Y6B (R-3), no spin by DFT (r2SCAN) -> average volume per atom 31 Å³/atom
Mo(NH3)4O(OH)·2H2O (Cm) by r²SCAN+rVV10 -> largest atomic magnetic moment 1.28 μ_B, net magnetization 0.00 T
Ba2Sb (No. 139), (103) facet by r²SCAN+rVV10 -> vacuum work function 1.8 eV
Al12O17 (No. 63) by hybrid DFT (HSE06) -> average volume per atom 11 Å³/atom
Ag2BiGeO5 (No. 147) by r²SCAN+rVV10 -> mass density 7.67 g/cc, formation energy ΔEcp relative to the most competing phases 147 meV per atom, E_coh per atom 3.97 eV/atom, electronic DOS g(EF) 0.10 per eV per atom
AlSi2C2N (No. 186), (11-20) facet by DFT (r2SCAN) -> surface energy γ 2.8 J/m^2
MnCoB3 (No. 63) by DFT (r2SCAN) -> average volume per atom 8 Å³/atom
Rb5ZnGeBr3 (No. 115) by DFT (r2SCAN) -> average volume per atom 42 Å³/atom
RhSbTeO6 (No. 9) by r²SCAN+rVV10 -> magnetization M 0.0 μB/atom
ordered Na0.5Li0.5MnAs (No. 129) by DFT (r2SCAN) -> formation energy -0.7 eV/atom
K2Na3SiP3 (P21/c) by LAK -> magnetization M 0.0 μB/atom
ErFe4Si2 (Pnnm), (110) surface by DFT (r2SCAN) -> surface energy γ 1.9 J/m^2